AuCuZn in P3m1 by HSEsol → mean density of states in a window of roughly ±0.2 eV centred on EF 0.233 states/eV per atom, avg. Fermi velocity vF 12.95 10⁵ m/s
KSr2InBr6 in R3 by PBEsol → ΔHf -1.86 eV atom⁻¹